Computed values

amorphous InGaZnO4, O atom (bonded to 1 In, 1 Ga and 1 Zn; 2.75 Å from the defect) at an O vacancy holding two H (charge 0; as two H on metals; the missing O was bonded to 3 In and 1 Zn; nearest metals Zn at 1.9 Å, In at 2.2 Å, In at 2.2 Å, In at 2.3 Å and Zn at 3.0 Å) by r2SCAN (remark: not checked against measurements; a learned potential made the glass; with the core hole its sign may differ) → initial-state O 1s binding-energy shift (relative to its element's mean in the defect-free film) -0.10 eV, initial-state O 1s binding-energy shift (relative to the same atom without the defect) -0.06 eV